Computed values

An O atom (bonded to 1 In and 2 Ga; 2.72 Å from the defect) at interstitial H (charge -1; as H on metal; nearest metals Ga at 1.6 Å, In at 1.9 Å, Ga at 2.9 Å, In at 3.3 Å and Ga at 3.4 Å) in non-crystalline In–Ga–Zn oxide with [In]:[Ga]:[Zn] = 2:3:1 was studied in HSE06 on r2SCAN geometries (remark: such values missed their lab check; a learned potential made the glass; usually not the lowest form at this charge; includes a lasting rearrangement of the glass), where its quadrupole coupling C_Q of ¹⁷O equals -3.31 MHz. Within B3LYP-D4/C-PCM, the first intermediate in the aqueous cleavage of the Si-O bond of Si(OSiH3)2(OH)-OH (a cluster model of SiO2) by HF with H3PO4 (3 further explicit waters, etchant at 1 mol/L, its parts already together, associative path; at this point: adduct) is found to have a Si-O distance (bond to the leaving group) of 1.691 Å, a Si-F distance (new bond) of 1.745 Å and an angle between the new bond and the bond to the leaving group of 89 degrees. [CrO$_3$(H$_3$PO$_4$)](aq) (tetrahedral, singlet, ligand bound by 1 phosphoryl O, protonated at phosphoryl O ×3; ligand, in any protonation state: phosphate) was studied in B3LYP-D4/C-PCM with no outer waters, where its bond length from Cr to the ligand's phosphoryl O equals 1.877 Å and its bond length from Cr to oxo equals 1.591 Å. Within r2SCAN+rVV10//rev-vdW-DF2, Rh(acac)2 adsorbed on Rh(100) (acac: acetylacetonate) (remark: the same calculation in rev-vdW-DF2 missed its lab check) is found to have a formation energy (against Rh(s), CH4(g), H2O(g) and H2(g)) of 8.84 eV. A C atom (bonded to 2 H, O and C) of intact adsorbed EtOH on chlorinated rutile TiO2(110), with 2.6 terminal Cl and 2.6 bridging Cl per nm² (coverage 0.87 per nm²) was studied in r2SCAN ΔSCF on r2SCAN+rVV10 geometries (remark: its lab check passed, but had no case like this), where its core-level C 1s binding energy (from the vacuum level of the adsorbate-free surface, calibrated to one measured line) equals 292.57 eV. Within r2SCAN meta-GGA, a Ge vacancy near the interface of HfO2/SiO2 on Si0.75Ge0.25(001) strained to Si (1.7 Å into the Si0.75Ge0.25 from interface 4, the lower (001) face of Si0.75Ge0.25 against SiO2, at a site bonded to 4 Si) (remark: one site in one model; shallow levels aren't counted; includes a wider rearrangement of the stack; the defect moves or rebonds away from this site) is found to have a stable charge across the gap of Si0.75Ge0.25 of 0.00 e. Within PBE0-D3(BJ)//ωB97X-D3(BJ), the gas-phase protolysis TiH3F + H2 → TiH4 + HF (remark: the same calculation in ωB97M-V missed its lab check on transition metals' reaction enthalpies) is found to have a reaction enthalpy at 298 K of 231.5 kJ/mol. Within rev-vdW-DF2, the band of the C-H stretch of CH2 bonded to three Ru (the higher in wavenumber of 2 such; one mode per cell) at the reacting site after the step Me* → CH2* + H* (earlier: Me is adsorbed alone) on clean Ru(0001) (1.0 nm² cell) (remark: such values missed their lab check in r2SCAN+rVV10; the product may have lower forms) is found to have a harmonic wavenumber of 2959 cm-1. Platinum at the aluminum position (Pt$_{Al}$) in α-alumina (charge -1, spin 1, about C3 symmetry, nucleus: Al with 6 O at 1.89 to 1.95 Å, 2.71 Å from the atom with the most spin) was studied in PBEsol on HSE06 geometries (remark: the isotropic part lacks core polarization), where its isotropic ²⁷Al hyperfine coupling a equals -3.57 MHz and its axial ²⁷Al hyperfine coupling b (A∥ = a + 2b) equals 0.62 MHz. Atomic site-swapping disorder in titanium trialuminide (Al$_3$Ti) (I4/mmm) (D022 structure, long-range order parameter 0.00, where 1 is ordered and 0 random, begun with parallel moments) was studied in LDA on PBEsol geometries (remark: a cell changed shape, which a film might not allow; relaxed without spin), where its density of states at the Fermi level equals 0.65 states/(eV atom) and its energy above the perfect crystal equals 0.218 eV/atom. Within ωB97M-V/SMD//B3LYP-D4, the first transition state in the aqueous cleavage of the Si-N bond of SiF2-NH in the ring SiF2NH(SiH2NH) (a cluster model of silicon nitride) by HF2⁻ (3 further explicit waters, etchant at 1 mol/L, associative path; at this point: Si-F forms) is found to have a Si-N Wiberg bond order (bond to the leaving group) of 0.76, an intrinsic atomic orbital charge on the central Si of 1.92 e, an intrinsic atomic orbital charge on the leaving N of -1.22 e and a Si-F Wiberg bond order (forming bond) of 0.11. Within ωB97X-D3(BJ), the reactant complex of the gas-phase ligand exchange Sn(CH3)Cl3 + Al(CH3)3 → Sn(CH3)2Cl2 + Al(CH3)2Cl (singlet) is found to have a Al-Cl distance (bond that the reaction forms) of 2.56 Å and a Al-Cl Mayer bond order (bond that the reaction forms) of 0.31. Within HSE06 hybrid DFT, a titanium–gallium defect pair (Ti$_{Al}$–Ga$_{Al}$) in aluminum nitride (AlN) (charge 0, spin 1/2, about C1 symmetry, nucleus: Al with 4 N at 1.87 to 1.89 Å, 3.19 Å from the atom with the most spin) (remark: the isotropic part lacks core polarization) is found to have a principal ²⁷Al hyperfine value (smallest in size) of 6.80 MHz, a principal ²⁷Al hyperfine value (middle in size) of 7.65 MHz and a principal ²⁷Al hyperfine value (largest in size) of 9.63 MHz. the reaction HfH(cyclo[CCHCHCHCH])* → Hf(cyclo[CCHCHCHCH])* + H* on Hf/N-terminated HfN(100) was studied in optB88-vdW//rev-vdW-DF2 (remark: this method puts whole depositions too far uphill), where its reaction energy (each species adsorbed separately) equals 0.93 eV. A silicon–lithium defect pair (Si$_{Ga}$–Li$_{Ga}$) in gallium nitride (GaN) (in its lowest form at each charge) was studied in DD-r2SCAN (remark: not checked against measurements), where its relaxation volume (charge +1, Fermi level at the valence band top) equals -1.8 Å³, its relaxation volume (charge +1, Fermi level at the conduction band bottom) equals 4.3 Å³, its slope of the formation energy with tensile biaxial strain in the (001) plane (charge +1, Fermi level at the valence band top) equals -22 meV/%, its slope of the formation energy with tensile strain under uniaxial stress along [100] (charge +1, Fermi level at the valence band top, minimum over orientations) equals -42 meV/% and its slope of the formation energy with tensile strain under uniaxial stress along [100] (charge +1, Fermi level at the valence band top, maximum over orientations) equals 16 meV/%. Within LAK ΔSCF on r2SCAN geometries, an O atom (neighbours Zn at 1.97 Å (which has 4 O), Zn at 2.01 Å (5 O), Zn at 2.01 Å (4 O), In at 2.21 Å (5 O)) in a-InZnO (In:Zn = 1:5) (defect-free, quenched sample 4) (remark: not checked against measurements; a learned potential made the glass) is found to have a core-level O 1s binding-energy shift (relative to its element's mean in the defect-free film) of -0.01 eV. P on Si's site next to interstitial H in HfSiO4 (I41/amd) (charge -1, spin 1/2, about C1 symmetry, nucleus: O with 1 P at 1.78 Å and 2 Hf at 2.09 to 2.23 Å, 1.78 Å from the atom with the most spin) was studied in r2SCAN on HSE06 geometries (remark: this charge is never the stable one; in a test radical the isotropic part was over 25% off the all-electron value), where its isotropic ¹⁷O hyperfine coupling a equals -110 MHz and its axial ¹⁷O hyperfine coupling b (A∥ = a + 2b) equals -11.8 MHz. Pt migration by the vacancy mechanism in TiSi2 (Cmcm) (on Si's site, paired with a vacancy of Si, axes a < c < b) was studied in PBEsol on r2SCAN geometries (remark: not checked against measurements), where its solute-vacancy binding energy (positive if they attract) equals -0.19 eV. Within HSE06 on r2SCAN geometries, an O atom (bonded to 1 In and 3 Zn at 1.91 to 2.17 Å) in a-InZnO (In:Zn = 1:1) (defect-free, quenched sample 5) (remark: such values missed their lab check; a learned potential made the glass) is found to have a quadrupole coupling C_Q of ¹⁷O of 1.82 MHz. Within LC-ωPBE-D3(BJ)/SMD//B3LYP-D4, Sc–N bond cleavage in Sc(OH)F(H$_2$O)-NHSc(OH)$_2$(H$_2$O) (a cluster model of ScN) by HCl in aqueous solution (3 further explicit waters, etchant at 1 mol/L, its parts already together, a path on which the metal first binds the new group) (remark: this method missed its lab check; the metal has fewer neighbors than in many solids, so may react far more easily than its film; the metal may hold too few waters; ωB97M-V's barriers on metals are below measured ones; forms with a further bridge, which can be much lower, were left out) is found to have a Gibbs energy barrier at 25 °C (largest rise from the reactants or any minimum reached first) of 51.6 kJ/mol and a log10 of the Eyring rate per bond in s⁻¹ (25 °C, 1 mol/L of preassociated etchant) of 3.8. a wurtzite-phase Al$_{0.67}$Sc$_{0.33}$N (0001) layer between two grounded Ti-terminated TiN (111) contacts (8 cation planes thick, ordered alloy with zigzag chains of the rarer cation, rock-salt TiN strained to fit the film, abrupt single-domain model, polarized from bottom to top, with one added N atom in the layer of cation plane 3 from the bottom, one per 55 Å², neutral cell, planes counted from the interface that the polarization points away from) was studied in r2SCAN+rVV10 (remark: not checked against measurements; the electrode is strained by up to 5.6%), where its density of states at the Fermi level in cation plane 1 equals 0.075 per eV per cation, its density of states at the Fermi level in cation plane 2 equals 0.0045 per eV per cation, its density of states at the Fermi level in cation plane 3 equals 0.00077 per eV per cation, its density of states at the Fermi level in cation plane 4 equals 0.00013 per eV per cation, its density of states at the Fermi level in cation plane 5 equals 0.00023 per eV per cation and its density of states at the Fermi level in cation plane 6 equals 0.0011 per eV per cation. Within transition-state theory with Eckart tunneling on PBE0-D3(BJ)//ωB97X-D3(BJ), the protolytic elimination of HF from AlF$_2$I + HI to form AlFI$_2$ in the gas phase (remark: the same calculation in ωB97M-V missed its lab check on rates) is found to have a log10 of the rate constant in cm³ molecule⁻¹ s⁻¹ (100 °C, high-pressure limit) of -13.2, a log10 of the rate constant in cm³ molecule⁻¹ s⁻¹ (200 °C, high-pressure limit) of -12.6, a log10 of the rate constant in cm³ molecule⁻¹ s⁻¹ (300 °C, high-pressure limit) of -12.4 and a log10 of the rate constant in cm³ molecule⁻¹ s⁻¹ (400 °C, high-pressure limit) of -12.4. Within ωB97M-V/SMD//B3LYP-D4, aqueous-phase rupture of the Si–O linkage by the HF$_2$⁻ ion in titanium silicate modeled as the cluster SiF$_3$-OTi(OH)$_3$ (3 further explicit waters, etchant at 1 mol/L, associative path) (remark: this method missed its lab check; includes the metal's uptake of water; the metal may hold too few waters; forms with a further bridge, which can be much lower, were left out) is found to have a Gibbs energy of the reactant complex relative to the separated reactants (25 °C) of -1.5 kJ/mol, a Gibbs energy of the first transition state relative to the separated reactants (Si-F forms and H transfer, 25 °C) of 18.1 kJ/mol, a Gibbs energy of the first intermediate relative to the separated reactants (adduct, 25 °C) of -31.1 kJ/mol, a Gibbs energy of the second transition state relative to the separated reactants (Si-F forms, 25 °C) of -2.9 kJ/mol, a Gibbs energy of the second intermediate relative to the separated reactants (adduct, 25 °C) of -61.8 kJ/mol and a Gibbs energy of the third transition state relative to the separated reactants (3 H transfers, 25 °C) of 0.0 kJ/mol. Sn on C's site in C (Fd-3m) (neutral) was studied in HSE06 (partly with r2SCAN force constants) + T-matrix (remark: not checked against measurements; from a small supercell, whose images affect the defect strongly), where its lowest resonant phonon-scattering frequency (sharp or broad, from the scattering phase shifts) equals 6.5 THz. Within B3LYP-D4/C-PCM, the second intermediate species in Si–N bond rupture through attack of OH⁻ on SiF$_3$-NHSiF$_3$ (a molecular model of silicon nitride) in aqueous medium (3 further explicit waters, etchant at 1 mol/L, associative path; at this point: adduct) is found to have a Si-N distance (bond to the leaving group) of 1.803 Å. Within r2SCAN meta-GGA, nickel disilicide (NiSi$_2$) (Fm-3m) (fluorite-type structure, in shear on (001) along [110], other stresses relaxed) is found to have a stiffness of the softest long-wavelength acoustic wave (at 24.5% shear strain) of 16.8 GPa. The reaction In(SCH3)* + F* + CH3SH(g) → In(SCH3)2* + HF(g) at a top In atom (originally bonded to 6 F) on InF$_3$(01-12) (1.17 nm² cell) was studied in rev-vdW-DF2//r2SCAN+rVV10 (remark: not checked against measurements), where its reaction energy of the ligand's uptake equals -0.06 eV. An ordered monolayer of the carboxylic acid C19H38O2 (R-COOH → RCOO* + ½ H2, R = octadecyl) on clean Co(0001) was studied in BEEF-vdW on rev-vdW-DF2 geometries (remark: not checked against measurements; a small difference, which magnifies errors), where its reaction energy per added molecule (on going from 3.81 to 4.76 per nm², negative if favourable) equals -1.3 eV and its reaction energy per added molecule (on going from 4.76 to 5.44 per nm², negative if favourable) equals -0.4 eV. Within HSE06 on r2SCAN geometries, an O atom (bonded to 3 In and 1 Zn at 2.07 to 2.21 Å) in a-InZnO (In:Zn = 5:1) (defect-free, quenched sample 6) (remark: such values missed their lab check; a learned potential made the glass) is found to have a quadrupole coupling C_Q of ¹⁷O of 3.12 MHz. Within LAK on r2SCAN geometries, an O atom (of a hydroxyl; neighbours Ga at 1.83 Å (which has 4 O), Ga at 1.92 Å (3 O); H at 1.054 Å; 1.05 Å from the defect) at interstitial H (charge -1; as a hydroxyl; nearest metals Ga at 2.3 Å, Ga at 2.4 Å, Ga at 2.6 Å, Ga at 2.7 Å and Zn at 3.1 Å) in a-GaZnO (Ga:Zn = 5:1) (remark: such values missed their lab check; a learned potential made the glass; metals trap two of the electrons) is found to have a quadrupole coupling C_Q of ¹⁷O of 5.76 MHz and a field-gradient asymmetry η of 0.53. The etch reaction PdCl2(s) + 2 CH3CN(g) → PdCl2(CH3CN)2(g) of bulk solid PdCl$_2$ (Pnnm) was studied in RPBE//r2SCAN+rVV10 (remark: only r2SCAN+rVV10 has a lab check's verdict), where its overall reaction energy per atom removed equals -0.57 eV. The metal atom (of those within 4 Å) whose 1s level changes most at an O vacancy (charge +2) in non-crystalline In–Ga–Zn oxide with [In]:[Ga]:[Zn] = 2:1:2 was studied in LAK on r2SCAN geometries (remark: such values missed their lab check, which had only other elements; a learned potential made the glass; some sites include a lasting rearrangement of the glass), where its size of the quadrupole coupling C_Q of ¹¹⁵In (mean over 15 sites where that is In) equals 313 MHz, its size of the quadrupole coupling C_Q of ¹¹⁵In (lowest of 15 sites where that is In) equals 133 MHz, its size of the quadrupole coupling C_Q of ¹¹⁵In (highest of 15 sites where that is In) equals 623 MHz, its scatter (1σ) of the size of the quadrupole coupling C_Q of ¹¹⁵In (over 15 sites where that is In) equals 115 MHz, its size of the quadrupole coupling C_Q of ¹¹⁵In (mean over the 6 sites where it's bonded to 4 O) equals 379 MHz and its size of the quadrupole coupling C_Q of ¹¹⁵In (mean over the 6 sites where it's bonded to 5 O) equals 291 MHz.